## alpha-Al2O3 [R-3c], Mg on Al's site next to N on O's site, charge -1, spin 1/2, about C1 symmetry, nucleus: Al with 1 N at 1.88 Å and 5 O at 1.88 to 1.97 Å, 1.88 Å from the atom with the most spin
PBEsol on HSE06 geometries results
remark: the isotropic part lacks core polarization
isotropic hyperfine parameter a for ²⁷Al: -24.2 MHz
axial part b of the aluminum-27 hyperfine interaction (A∥ = A_iso + 2b): 1.36 MHz

## NH2 adsorbed on bare TaC(100), coverage 0.78 per nm², intact
r2SCAN+rVV10 results
slab deformation energy: 0.87 eV
E(adsorbate in adsorbed geometry) − E(relaxed free adsorbate): 0.05 eV
adsorbate-surface interaction energy E_int at the adsorbed geometry: -4.05 eV
E_ads,nl (nonlocal dispersion part of the adsorption energy): -0.11 eV
change in vibrational zero-point energy (ZPE) due to adsorption: 0.15 eV
ω_max of the adsorbate (harmonic): 3629 cm⁻¹

## MgZnSe2 [P-4m2], interstitial H, ordered alloy, chemical potentials referenced to the elemental phases
r2SCAN+rVV10 with HSE06 band edges results
remark: a lower state may be missing; not checked against measurements
defect formation energy at mid-gap: 1.18 eV
ground-state defect charge for EF − EV = Eg/2: 1 e

## Cl elimination from adsorbed SiCl4 to adsorbed SiCl3 on Si-terminated TaSi2(10-12) already carrying 7.9 Cl/nm², surface cell area 1.53 nm²
rev-vdW-DF2 results
remark: the layer has a lower arrangement that the search missed; the barrier may be too high, as the path starts above the reactants' lowest state; the surface itself rearranges; counts from the reactant's rearranged layer; the top may be too high, as its layer is in a higher form than the reactant's; may include a further rebuilding of the surface; DFT didn't follow the whole path
Si–Cl distance in the transition state, breaking bond: 2.24 Å
magnitude of the TS imaginary frequency with the slab atoms held fixed: 74 cm⁻¹
q_Bader(ads) at the TS: -0.25 e
zero-point energy correction to the forward activation energy: -0.02 eV

## OH-terminated amorphous SiO2 (4.1 OH nm⁻²), band of the O-H stretch of OH bonded to Si (one mode per cell) at the reacting site after the step O-H* + O-HfI3* → (O)2HfI2* + HI (earlier: HfI4 binds at O-H and loses I as HI), cell area 1.5 nm²
PBEsol results
remark: one small patch, and a learned potential made the glass; the product may have lower forms
average length of the stretching bonds: 0.973 Å

## pristine Mo(110), C atom (bonded to H and 2 C, and to Mo of the surface; one of 2 alike) of intact adsorbed MgCp2, adsorbed at a surface density of 0.89 × 10¹⁴ per cm²
r2SCAN ΔSCF on r2SCAN+rVV10 geometries results
remark: its lab check passed, but had no case like this; partly dissociated, with a bond stretched by over 18%
C 1s BE (vs. EF, one-point calibration to experiment): 284.07 eV

## InSb (F-43m) with Sn on 1.56% of the In sites (2.3×10²⁰ cm⁻³), periodic array of neutral dopants, at the undoped r2SCAN+rVV10 lattice, no spin-orbit coupling
TASK on r2SCAN geometries results
remark: the same calculation in HSE06 missed its lab check
increase in the optical gap ΔEg,opt (undoped host, rigid bands, equal electron density): 0.963 eV
optical effective mass m*_opt from rigidly filling the undoped host's conduction band with as many electrons: 0.175 m₀
unscreened plasma energy of the undoped host in the rigid-band approximation at the same electron concentration: 1.33 eV

## Si dangling bond back-bonded to three Si atoms near the HfSiO4/Si(001) interface, 0.5 Å into the Si from interface 2, the lower (001) face of Si against HfSiO4, total charge 0, reaction: Si• + HCl → Si-Cl + H
LC-ωPBE results
remark: one path at one site in one model; not checked against measurements
ΔE of reaction, isolated reactants to isolated products: 0.60 eV

## RuSi [Pm-3m], Rh-for-Ru substitution, chemical-potential range limited by precipitation of the pure elements or by vacancies forming spontaneously, without other compounds as competing phases
optB86b-vdW on r2SCAN geometries results
remark: not checked against measurements
heat of solution of bulk rhodium at the Ru-rich limit: -0.38 eV
heat of solution of bulk rhodium at the Si-rich limit: -0.98 eV

## fluorinated (-111)-oriented slab of monoclinic HfO2 with 18.3 × 10¹⁴ fluorine atoms per cm², ligand transfer F* + Al(CH3)3 → CH3* + AlF(CH3)2, which hands CH3 to a top Hf atom (originally bonded to 5 F and 3 O; already with 2 CH3 in place of as many F), 1.31 nm² surface cell
RPBE//r2SCAN+rVV10 results
remark: not checked against measurements; the starting surface has a lower form; the surface is metastable, as it has a lower form
E_ads before reaction (negative = bound): 0.08 eV

## bare CoSi2(111), ending in a Si-Co-Si trilayer, Cl atom (in Cl2Sn; bonded to Sn, and to Si of the surface; one of 2 alike) of reacted SnCl4 (split into Cl2Sn (on Co and Si) and 2 × Cl (on Co and Si)), coverage 0.91 per nm²
PBEsol ΔSCF on r2SCAN+rVV10 geometries results
remark: not checked against measurements; other products may be lower
ΔBE(Cl 2p3/2) vs. Cl bonded to Sn in SnCl4(g) (adsorbate-free surface work function Φ added): -2.36 eV

## beta-Si3N4, Os-for-Si substitution, charge +2, spin 1, about Cs symmetry, nucleus: Si with 4 N at 1.70 to 1.78 Å, 2.96 Å from the atom with the most spin
r2SCAN on HSE06 geometries results
remark: the ground state is unsure; the isotropic part lacks core polarization
isotropic hyperfine constant a(²⁹Si): -15.3 MHz
anisotropic HF interaction constant b for ²⁹Si (defined by A∥ = a + 2b): -1.44 MHz

## zinc-blende GaAs [F-43m], complex of a Si-for-As substitution and a Si-for-As substitution, charge -1, spin 1/2, about C2v symmetry, nucleus: Ga with 2 Si at 2.43 to 2.44 Å and 2 As at 2.46 Å, 2.43 Å from the atom with the most spin
DD-PBE0 on HSE06 geometries results
remark: probably depends on the cell's size; the isotropic part lacks core polarization
isotropic hf interaction constant a of ⁶⁹Ga: -75.6 MHz
dipolar hyperfine coupling T(⁶⁹Ga) (A∥ = A_iso + 2T): 27.8 MHz

## RuAl [Pm-3m], Au diffusion by exchange with a vacancy, starting pair Au_Al–V_Al, lowest pair with Au at Ru's site, elemental or spontaneous-vacancy rich limits, no competing compounds
RPBE on r2SCAN geometries results
remark: the same calculation in r2SCAN missed its lab check; a structure wasn't relaxed in its final electronic state; the lowest pair isn't fully relaxed; a lower, disordered structure isn't counted; an upper bound; the vacancy wasn't relaxed in its final electronic state; diffusion in real samples may be far faster
diffusion activation energy at the equilibrium vacancy concentration under Ru-rich conditions: 4.94 eV
diffusion activation energy at the equilibrium vacancy concentration under Al-rich conditions: 6.21 eV

## bare Pt(111) surface, reaction SiH4 → SiH3* + H* (dissociative adsorption), 1.07 nm² surface cell
RPBE//r2SCAN+rVV10 results
remark: not checked against measurements; its electronic state is in doubt
reaction energy at the most stable site found, from separated reactants to product: -1.03 eV

## wurtzite ZnO [P63mc], F on O's site next to a vacancy of Zn, net spin 1 μB at charge 0 and 0 μB at charge -1
HISS + one-dimensional multiphonon theory with HSE06 coupling results
remark: from an extrapolated curve; near or past the s-wave limit, so it only shows fast capture; such values missed their lab check badly, and real capture can be far faster
hole capture cross-section σp at 300 K via direct multiphonon emission, defect charge q = -1 before capture: 3.8e-13 cm²

## In3AlAs4 [P-43m], Ca-for-Al substitution, ordered alloy
r2SCAN+rVV10 results
Bader charge of the Ca atom in charge state -1: 1.42 e

## Ru(0001), with a full layer of H in fcc hollows, N atom (in C11H24N3Zr, which has no bond to the surface; bonded to H, 2 C and Zr) of reacted ZrCp(NMe2)3 (turned into C11H24N3Zr (with H from the slab, with no bond to the surface)), coverage 0.99 per nm²
r2SCAN ΔSCF on r2SCAN+rVV10 geometries results
remark: not checked against measurements; other products may be lower; the hole is probably overscreened in this small cell; a charge-transfer final state, so the main line may lie higher
core-level N 1s binding-energy shift (relative to N bonded to 2 C and Zr in gaseous ZrCp(NMe2)3, a mean over 3 such atoms, after adding the adsorbate-free surface's work function): 2.87 eV
final-state (screening) part of the N 1s shift (relative to N bonded to 2 C and Zr in gaseous ZrCp(NMe2)3, a mean over 3 such atoms, after adding the adsorbate-free surface's work function): -1.18 eV

## low-density amorphous InGaZnO4 (5.53 g/cm³), O atom (neighbours Ga at 1.83 Å (which has 4 O), Ga at 1.86 Å (4 O), In at 2.25 Å (6 O)), defect-free, melt-quenched sample 5, broadened by 1 eV, energy scale aligned to the experimental peak of ZnO
r2SCAN with half a core hole results
remark: not checked against measurements; a learned potential made the glass
X-ray absorption cross-section σ at O K-edge peak 1 of 4: 1.09 Mb
oxygen K-edge photoabsorption cross section at peak 2 of 4: 1.11 Mb
photoabsorption cross-section σ at the 3rd of 4 O K-edge peaks: 0.68 Mb
O K-edge absorption cross section at the 4th of 4 peaks: 0.48 Mb

## CH2C(ads) → CHC(ads) + H(ads) on NiSi(010) (Ni/Si termination, b < a < c)
r2SCAN+rVV10//rev-vdW-DF2 results
remark: not checked against measurements
reaction energy with each species adsorbed separately: 0.62 eV

## HfZrO4 [Pc], complex of a La-for-Hf substitution and a vacancy on the O sublattice, polar orthorhombic polymorph, (001) planes occupied alternately by hafnium and zirconium, net charge -2, electron spin 1/2, at the oxygen position averaging 2.11 Å from 2 Hf and 1 Zr, symmetry close to C1
r2SCAN on HSE06 geometries results
summed spin population Σρ(Hf): 0.13 electrons
summed spin population Σρ(La): 0.11 electrons
summed spin population Σρ(O): 0.36 electrons
summed spin population Σρ(Zr): 0.39 electrons

## cubic Y2O3 [Ia-3], complex of a Si-for-Y substitution and a native O interstitial, charge +1, C1 symmetry, local vibrational mode: the highest of 5, mainly a stretch of O-O
PBEsol at r2SCAN's lattice results
remark: its lab check passed, but had no case like this
vibrational frequency in the harmonic approximation: 923 cm⁻¹

## α-Ga2O3 (R-3c) doped with Ta on 6.25% of the Ga sites (2.6×10²¹ cm⁻³), periodic dopants in the neutral charge state, lattice vectors of the r2SCAN-relaxed undoped host, spin-orbit effects omitted
TASK on r2SCAN geometries results
remark: not checked against measurements; dopant states pin the Fermi level, so the carrier count is an estimate
Fermi energy referenced to the CBM (RBA, dopant-free host, same electron density): 0.480 eV
D(EF) for rigid bands of the pure host at matched electron density: 8.9e+20 per eV per cm³

## Pd2Al3 [P-3m1], freestanding (10-10) thin film (t = 1.9 nm), conduction along [0001] at 300 K, 16 layers of atoms, each face ending in aluminum
PBEsol on rescaled r2SCAN geometries results
remark: not checked against measurements
Sharvin conductance per unit width with EF shifted by -0.2 eV: 9.03 G₀/nm
Sharvin conductance per unit width with EF shifted by -0.1 eV: 8.51 G₀/nm
Sharvin conductance per unit width with EF shifted by +0.1 eV: 8.32 G₀/nm
Sharvin conductance per unit width with EF shifted by +0.2 eV: 8.98 G₀/nm